Q: What does r²SCAN give for AlGa₃Cu₄Se₈ (P1) (remark: signs depend on the cell's orientation)?
A: The second-order nonlinear coefficient d32 is -2.22 pm/V, the second-order nonlinear coefficient d31 is -1.59 pm/V, the second-order nonlinear coefficient d23 is -1.12 pm/V and the second-order nonlinear coefficient d11 is -0.57 pm/V.

Task: estimate the r²SCAN result for SnAg₂BaS₄ (I222).
Answer: elastic stiffness constant C11 93.5 GPa, elastic stiffness constant C12 36.4 GPa, elastic stiffness constant C13 28.5 GPa, elastic stiffness constant C22 46.4 GPa, elastic stiffness constant C23 22.8 GPa and elastic stiffness constant C33 50.5 GPa